DFT results

| crystal | space group | case | theory | remark | highest zone-center phonon frequency [cm-1] |
|---|---|---|---|---|---|
| monoclinic SnGe4Se2Te3 | Cm | - | r2SCAN | without LO-TO splitting | 193 |
| tetragonal TiPt5P | P4/mmm | shear strain of +2.25% between the [110] and [001] directions | r2SCAN | without LO-TO splitting | 350 |
| cubic HgAl2 | Fm-3m | - | SOGGA | without LO-TO splitting | 232 |
| monoclinic RbCsPb2As2 | C2/m | - | HSE06 | without LO-TO splitting | 181 |
| tetragonal NiPt5Fe2 | I4/mmm | - | r2SCAN | without LO-TO splitting | 228 |
| monoclinic AlSiTe3 | C2/m | - | rVV10 | without LO-TO splitting | 468 |
| tetragonal Ru2GeZn | P4/mmm | - | PET-OMat-S (machine-learned potential) | without LO-TO splitting | 213 |
| trigonal In4Al2AsSb5 | P3m1 | +2% (0001) biaxial strain, out-of-plane dimension fixed | PBEsol | without LO-TO splitting | 301 |